DFT results

[r2SCAN] Pt3Bi4 (C2/m): states at the Fermi level per eV per atom of its element (Pt 5d) = 0.30, states at the Fermi level per eV per atom of its element (Bi 6s) = 0.048, states at the Fermi level per eV per atom of its element (Bi 6p) = 0.47
[r2SCAN] orthorhombic Hf3Ru4Ge (Pmmm): states at the Fermi level per eV per atom of its element (Hf 5d) = 0.095, states at the Fermi level per eV per atom of its element (Ru 4d) = 0.064, states at the Fermi level per eV per atom of its element (Ge 4s) = 0.008, states at the Fermi level per eV per atom of its element (Ge 4p) = 0.044
[r2SCAN] La6Ru2RhPt (R3): states at the Fermi level per eV per atom of its element (La 5d) = 0.49, states at the Fermi level per eV per atom of its element (La 4f) = 0.054, states at the Fermi level per eV per atom of its element (Ru 4d) = 0.24, states at the Fermi level per eV per atom of its element (Rh 4d) = 0.12, states at the Fermi level per eV per atom of its element (Pt 5d) = 0.072
[r2SCAN] hexagonal BaMg3Zn2 (P6/mmm): states at the Fermi level per eV per atom of its element (Ba 5d) = 0.97, states at the Fermi level per eV per atom of its element (Zn 3d) = 0.005
[r2SCAN] tetragonal SrCu4P3 (P4/mmm): states at the Fermi level per eV per atom of its element (Sr 4d) = 0.13, states at the Fermi level per eV per atom of its element (Cu 3d) = 0.16, states at the Fermi level per eV per atom of its element (P 3p) = 0.40
[r2SCAN] LaRh4Se8 (R-3m): states at the Fermi level per eV per atom of its element (La 5d) = 0.055, states at the Fermi level per eV per atom of its element (La 4f) = 0.087, states at the Fermi level per eV per atom of its element (Rh 4d) = 0.72, states at the Fermi level per eV per atom of its element (Se 4p) = 0.69
[r2SCAN] tetragonal LaTaNbIr2 (I-4m2): states at the Fermi level per eV per atom of its element (La 5d) = 0.75, states at the Fermi level per eV per atom of its element (La 4f) = 0.095, states at the Fermi level per eV per atom of its element (Ta 5d) = 0.55, states at the Fermi level per eV per atom of its element (Nb 4d) = 0.61, states at the Fermi level per eV per atom of its element (Ir 5d) = 0.20
[r2SCAN+rVV10] orthorhombic Ca3LaTe4 (Cmmm): states at the Fermi level per eV per atom of its element (Ca 3d) = 0.26, states at the Fermi level per eV per atom of its element (La 5d) = 1.11, states at the Fermi level per eV per atom of its element (La 4f) = 0.14, states at the Fermi level per eV per atom of its element (Te 5s) = 0.002, states at the Fermi level per eV per atom of its element (Te 5p) = 0.037